Calculated properties

transition-state theory on r²SCAN+rVV10 gives the reaction C2H5O* + H2 → EtOH + H* at a full inhibitor layer of ethanol (bound by EtOH + OH* → C2H5O* + H2O; 5.4 per nm²) on amorphous Al$_{2}$O$_{3}$ with 7.2 OH/nm² (1.11 nm² supercell, gas pressure 10 Pa) (remark: this method missed its lab check on layers' densities and losses; one patch of a glass that a learned potential made; the reference surface relaxed to a lower form; the slab has a lower form) a log10(k$_{des}$/s⁻¹) of the gaseous product at 250 °C of 11.4 and a log10 γ (γ = reaction probability per collision) at 250 °C of -18.2.
ωB97X-D3(BJ) predicts that gaseous B(OEt)2⁺ (singlet, cation of: diethoxoboron) has a zero-point energy correction of 3.986 eV.
HSE06 ΔSCF on r²SCAN+rVV10 geometries gives a surface N atom (bonded to 2 H and Si, and to Ga of the adsorbate; 0.9 Å below the adsorbate-free surface's top heavy atom) beside intact adsorbed GaMe3 on a-Si$_{3}$N$_{4}$ with 4.3 NH$_{2}$/nm² and 4.3 NH/nm² (adsorbate coverage of 0.86 per nm²) (remark: its lab check passed, but had no case like this; one small patch, and a learned potential made the glass; the surface is metastable, as it has a lower form) a binding energy E$_{b}$ of the nitrogen 1s level with respect to the vacuum level of the surface without adsorbates (calibrated to one measured line) of 403.06 eV and a N 1s chemical shift referenced to the substrate's own N 1s line of 1.99 eV.
HSE06 hybrid DFT predicts that B on Si's site next to a vacancy of C in 4H-SiC [P63mc] (4H polytype, charge 0, spin 1/2, on the hexagonal site of C and the quasi-cubic site of Si, about Cs symmetry, nucleus: Si with 4 C at 1.88 Å, 3.04 Å from the atom with the most spin, mean of 2 alike) (remark: the isotropic part lacks core polarization) has an eigenvalue of A(²⁹Si) closest to zero of -23.2 MHz, a median-magnitude eigenvalue of A(²⁹Si) of -23.8 MHz and a ²⁹Si A-tensor eigenvalue of greatest magnitude of -30.0 MHz.
PBE0-D3(BJ)//ωB97X-D3(BJ) predicts that the bimolecular gas-phase addition [Nb((CH$_{3}$)$_{3}$CN)(N(CH$_{3}$)$_{2}$)3] + H$_{2}$O → [Nb((CH$_{3}$)$_{3}$CNH)(N(CH$_{3}$)$_{2}$)3(OH)] (remark: not checked against measurements) has a H(TS) − H(separated reactants) at 298 K on the singlet (S = 0) surface of 23.6 kJ/mol.
rev-vdW-DF2 predicts that WOI$_{3}$ [Pnnm] (remark: open d shells are described poorly without a U) has a minimum I-O distance of 3.320 Å, a minimum I-W distance of 2.668 Å and a minimum O-W distance of 1.900 Å.
r²SCAN-D4//ωB97X-D3(BJ) gives the gas-phase dissociative ionization e⁻ + GaMe2(vinyl) → GaMe(vinyl) + CH3⁺ + 2 e⁻ (remark: not checked against measurements) a thermochemical onset at 0 K of 13.16 eV.
r²SCAN with HSE06 band edges gives Gd incorporated on the Mg sublattice in MgO (Δμ$_{i}$ = 0 for all elements, relative to the elemental phases) (remark: the guest's 4f shell is frozen; not checked against measurements) a formation energy with the Fermi level at midgap of 0.40 eV and a most stable charge state with the Fermi level at midgap of 1 e.
RPBE-D3//r²SCAN+rVV10 gives AlMeCl2 adsorbed on hydroxylated monoclinic HfO2(-111), with 2.3 terminal OH and 2.3 bridging OH per nm² (molecular adsorbate, areal density 0.76 nm⁻²) (remark: not checked against measurements; counts from the monomer, though the vapour can be largely dimers; a bond of the surface opens) an adsorption energy, negative when adsorption is favourable of -2.46 eV.
PBEsol on r²SCAN geometries gives Mn diffusion by exchange with a vacancy in RuAl [Pm$\bar{3}$m] (Al-site substitutional–vacancy pair, vacancy also on the Al site) (remark: not checked against measurements; activation energies built on it missed their lab check) a 3D migration barrier of 4.16 eV and an energy of the highest solute–vacancy exchange transition state above the lowest-energy solute–vacancy pair of 4.16 eV.
RPBE gives TiN [Fm-3m] (in biaxial tension in (100), equal strains in the plane, free along its normal) (remark: past the first instability in r2SCAN) a true stress averaged over the two in-plane directions at ε$_{biax}$ = 6% of 24.6 GPa, a true stress averaged over the two in-plane directions at ε$_{biax}$ = 8% of 28.7 GPa, a true stress averaged over the two in-plane directions at ε$_{biax}$ = 10% of 31.7 GPa, a true stress averaged over the two in-plane directions at ε$_{biax}$ = 12% of 33.5 GPa, a true stress averaged over the two in-plane directions at ε$_{biax}$ = 14% of 34.2 GPa and a true stress averaged over the two in-plane directions at ε$_{biax}$ = 16% of 34.3 GPa.
optB88-vdW//rev-vdW-DF2 predicts that CHCHCHC* → CCHCHC* + H* on W(110) (remark: the same calculation in rev-vdW-DF2 missed its lab check) has an E$_{a}$ from the adsorbed reactant of 0.65 eV.
scalar-relativistic Hartree-Fock gives an isolated system of one neutral cobalt atom and one neutral osmium atom (ΔE = E$_{pair}$ − ΣE_atom, lowest electronic state identified) (remark: not checked against measurements) an interatomic potential at 0.8 Å of 404.7 eV and an interatomic potential at 0.9 Å of 235.6 eV.
r²SCAN+rVV10 predicts that the reaction O-H* + Ru(chd)(CO)3 → O-Ru(CO)3(chd·H)* (Ru(chd)(CO)3 = tricarbonyl(1,3-cyclohexadiene)ruthenium) on amorphous TiO$_{2}$ with 4.1 OH/nm² (surface cell area 1.46 nm²) (remark: not checked against measurements; one patch of a glass that a learned potential made) has a ΔE$_{r}$ for forming the adsorbed products from the non-interacting reactants of -0.99 eV.
CCSD(T)//ωB97X-D3(BJ) gives the gas-phase dissociative electron attachment e⁻ + CoOCl2 → CoCl2⁻ + O (remark: not checked against measurements; some of this molecule's thresholds have a large triples correction) a thermochemical onset at 0 K of -0.48 eV.
r²SCAN+rVV10 predicts that zb-AlN:Mg,Zr with Mg on 16.7% and Zr on 16.7% of cation sites (zero stress, one Al$_{32}$Mg$_{8}$Zr$_{8}$N$_{48}$ special quasirandom structure (SQS)) (remark: not checked against measurements) has a ΔE vs. wurtzite (B4) of 63.1 meV per formula unit.
r2SCAN meta-GGA predicts that amorphous In$_{2}$O$_{3}$ with one added Mg atom (Fermi level in the centre of the gap) (remark: not checked against measurements; a learned potential made the glass) has a ground-state charge state of 2 e.
transition-state theory on rev-vdW-DF2//r²SCAN+rVV10 (no better than guessing on published processes) gives the initial uptake of dichlorobis(cyclopentadienyl)hafnium after the inhibitor acetylacetone (enol) (100 Pa; a layer with a one-molecule gap in each cell wherever it stays) on bare Ru(0001) versus amorphous HfO2 with 6.7 OH per nm² (precursor at 10 Pa) (remark: this method missed its lab check on sticking probabilities; first steps on ideal surfaces, not a film's selectivity; one patch of a glass that a learned potential made; the limits are for a further step that takes 1 s or no time; this approach missed its lab check on selectivity; uptake on HfO2 may be too low; uptake on Ru(0001) is rough) a minimum log10 ratio of the uptake rate on Ru(0001) to that on HfO$_{2}$ at 150 °C of 8.0, a minimum log10 ratio of the uptake rate on Ru(0001) to that on HfO$_{2}$ at 250 °C of 6.2, a maximum log10 ratio of uptake rates, Ru(0001) over HfO$_{2}$, at 150 °C (upper bound) of 17.6 and a maximum log10 ratio of uptake rates, Ru(0001) over HfO$_{2}$, at 250 °C (upper bound) of 16.5.
DFT-LDA predicts that strontium-doped tetragonal ZrO$_{2}$ (space group P42/nmc) with Sr on 3.12% of its cation sites and compensating vacancies on 1.56% of its O sites (epitaxial constraint: polar phase (111), biaxial strain -3%, orientation of lowest energy for this phase, 1 SQS, Zr$_{31}$SrO$_{63}$) (remark: not checked against measurements; the tetragonal cell is distorted, and is tetragonal only on average) has a minimum pseudocubic lattice parameter of 5.070 Å, a second-longest pseudocubic lattice parameter of 5.074 Å and a pseudocubic long-axis length of 5.192 Å.
a mean-field microkinetic model on RPBE//rev-vdW-DF2 (worse than guessing on published processes) predicts that Ru growth on Ru(0001) by thermal ALD with (trimethylenemethane)Ru(CO)$_{3}$, O$_{3}$ and H$_{2}$ pulsed in that order (doses: 10 Pa for 2 s then 100 Pa for 10 s then 100 Pa for 10 s, with 5 s purges, tmm: trimethylenemethane) (remark: this model missed its lab check; the model has no sink for the precursor's carbon, so any that stays limits growth; self-limited growth) has a net Ru loading per cycle at T = 200 °C of 2.1 atoms/nm² and a net Ru loading per cycle at T = 300 °C of 1.1 atoms/nm².
scalar-relativistic MP2 gives an isolated system of one neutral calcium atom and one neutral antimony atom (spin-polarized (unrestricted), lowest state found) (remark: unlike r2SCAN's) a net number of unpaired spins at a separation of 0.25 Å of 3.
CCSD(T)//ωB97X-D3(BJ) gives the gas-phase reaction e + InHCl → InCl + H⁺ + 2e (remark: not checked against measurements) a thermochemical onset at 0 K of 14.32 eV.
r2SCAN meta-GGA gives O on P's site in zinc-blende BP [F-43m] an oxygen Bader net charge at a total defect charge of +1 of -1.48 e and an oxygen Bader net charge at a total defect charge of 0 of -1.50 e.
DFT (PBEsol) gives the Ruddlesden-Popper form of Ca$_{3}$Ti$_{2}$O$_{7}$ ((001) film at 0% biaxial strain, space group Cmc21, the ideal Ruddlesden-Popper cell's axes a ≤ b) (remark: not checked against measurements; the cell is polar, so this may be a frozen ferroelectric's response) a formal-charge ionic polarization of 13.6 μC cm⁻².
r2SCAN meta-GGA gives InGaZnO4 (R3m) with Nb on 11.1% of the Ga sites (1.4×10²¹ cm⁻³) (crystal with Ga and Zn in separate layers, periodic array of neutral dopants, at the undoped r2SCAN lattice, site symmetry m, no spin-orbit coupling) (remark: the same calculation in HSE06 missed its lab check; another form is close in energy, and other methods may prefer it) a calculated carrier-induced bandgap shift at matched electron density (undoped host, uniform neutralising background) of -0.002 eV, a blue shift of the absorption edge of the undoped host at the same electron concentration in jellium of 1.354 eV, an optical effective mass of the undoped host with the same number of electrons added in a jellium background of 0.465 m_0 and an unscreened Drude plasma energy with the dopants replaced by jellium at the same free-electron density of 2.01 eV.
r²SCAN + a Boltzmann size-effect model gives YCo$_{2}$Si$_{2}$ [I4/mmm] (no grain boundaries, completely diffuse surface scattering, orientation average) (remark: not checked against measurements; its bulk resistivity comes from a calculation that missed its lab check) a thin-film resistivity at 295 K and 5 nm thickness of 28.9 μΩ·cm, a thin-film resistivity at 295 K and 10 nm thickness of 21.5 μΩ·cm, a thin-film resistivity at 295 K and 20 nm thickness of 17.4 μΩ·cm and a thin-film resistivity at 295 K and 50 nm thickness of 15.0 μΩ·cm.
PBEsol on HSE06 geometries gives C incorporated on the Si sublattice neighboring an O interstitial in alpha-quartz SiO$_{2}$ (charge -1, spin 1/2, about C1 symmetry, nucleus: Si with 4 O at 1.58 to 1.63 Å, 3.59 Å from the atom with the most spin) (remark: this charge is never the stable one; the isotropic part lacks core polarization) a ²⁹Si isotropic hyperfine coupling constant of 1.45 MHz and an axial spin-dipolar term b of the ²⁹Si A-tensor (A∥ = a$_{iso}$ + 2b) of 0.39 MHz.
LAK on r²SCAN geometries predicts that an O atom (bonded to 4 In; 3.59 Å from the defect) at an O vacancy holding one H (charge -1; as H on metal; the missing O was bonded to 4 In; nearest metals In at 2.2 Å, In at 2.2 Å, In at 2.2 Å, In at 2.3 Å and In at 3.6 Å) in amorphous In-Ga-Zn-O (In:Ga:Zn = 10:1:1) (remark: such values missed their lab check; a learned potential made the glass; it may ionize in a larger cell; metals trap two of the electrons, and in HSE06 such forms are almost never as stable as charge +1) has an oxygen-17 quadrupolar coupling C_Q of -1.50 MHz.
LC-ωPBE-D3(BJ)/SMD//B3LYP-D4 predicts that Si-C bond breaking in the Si(OH)$_{3}$-CH$_{2}$SiH$_{3}$ model cluster for SiC or SiCO (etchant: H$_{3}$PO$_{4}$, solvent: water) (1 M etchant, +3 explicit H2O, dissociative route) (remark: this method missed its lab check; in ωB97M-V/SMD it lies below a neighboring minimum, so is no barrier from that side) has a G(TS1) − G(separated reactants) for H transfer at 25 °C of 142.6 kJ/mol, a ΔG of TS2 vs. separated reactants (Si–C cleavage + H transfer, 25 °C) of 139.1 kJ/mol and a Gibbs free energy change at 25 °C from the isolated reactants to the third transition state (transfer of hydrogen) of 128.7 kJ/mol.
r2SCAN meta-GGA gives amorphous indium gallium oxide (In:Ga = 3:1 in atomic ratio) with interstitial hydrogen (in charge state -1, bonded as H–O(In)2 with O–In distances 2.17, 2.20 Å, next O 2.37 Å from H) (remark: a learned potential made the glass; this method's wavenumbers just missed their lab check) a ν_O-H (harmonic) of 3643 cm-1, an O–H bond length of 0.972 Å and a net atomic charge of H from Bader analysis of 0.58 e.
r2SCAN meta-GGA gives a Si dangling bond (backed by two Ge and one O) with B in place of the Si near the interface of HfO2/SiO2 on Si0.75Ge0.25(001) strained to Si (0.4 Å into the Si$_{0.75}$Ge$_{0.25}$ from interface 4, lower (001) face of Si$_{0.75}$Ge$_{0.25}$ against SiO$_{2}$) (remark: one site in one model; shallow levels aren't counted) a sole stable charge state within the Si$_{0.75}$Ge$_{0.25}$ band gap of 0.00 e.
harmonic transition-state theory on RPBE//rev-vdW-DF2 gives the reaction Al(CH3)2ClI* + Cu* → Al(CH3)ClI* + Cu(CH3)* on Al-terminated θ-CuAl2(001) (remark: the surface itself rearranges; the path may rise further; only an estimate, as no saddle converged) a log10 of the forward rate constant in site⁻¹ s⁻¹ at 200 °C and unit coverages of 7.6, a log10 of the forward rate constant in site⁻¹ s⁻¹ at 300 °C and unit coverages of 8.4 and a log10 of the forward rate constant in site⁻¹ s⁻¹ at 400 °C and unit coverages of 8.9.